Calculated properties

Crystal	Symmetry	System	Functional	Remark	Result
LuGaO3	Pm-3m	-	PBEsol	-	elastic tensor component C44 93.97 GPa; Poisson's ratio (Voigt–Reuss–Hill average) 0.281; aggregate compressional wave velocity VP 6.160 km s⁻¹; aggregate shear-wave velocity VS 3.398 km s⁻¹; Debye temperature (elastic) 510.7 K
Ba2NiLi3Si2	P3m1	-	PBEsol+DMFT	-	largest long-lived d-shell local moment in the paramagnetic state 0.112 μB; largest unscreened (instantaneous) d-shell local moment 0.935 μB; quasiparticle mass enhancement 1.180
NbMo2Mn6Si3	C2/m, No. 12	-	HSE06	-	density of states within about 0.4 eV of the Fermi energy 0.536 states/eV per atom
ordered PuAs0.75P0.25	Pm-3m, No. 221	-	rev-vdW-DF2	-	density of states within about 0.2 eV of the Fermi energy 3.367 states/eV per atom; spin polarization around the Fermi energy 96.99 %; largest local magnetic moment (spin contribution) 4.925 μB
RbZn4P3	R-3m, No. 166	using the KZn4P3 cell parameters	MACE-MPA-0 (machine-learned potential)	-	elastic tensor component C44 20.92 GPa; Poisson's ratio (Voigt–Reuss–Hill average) 0.301; aggregate compressional wave velocity VP 4.319 km s⁻¹; aggregate shear-wave velocity VS 2.304 km s⁻¹; Debye temperature (elastic) 279.4 K
Ir7Sn	Fm-3m	-	LDA	-	average volume per atom 14.5 A^3/atom
KVSe2O8	C2/m, No. 12	-	SCAN	doubtful: it includes the strain energy of another functional's geometry	ΔEf -1.43 eV per atom
Ta4Ru2NiAl9	P4mm, No. 99	under biaxial strain of -4.5% in the (001) plane	MGGAC	-	theoretical VBM–CBM gap 0.00 eV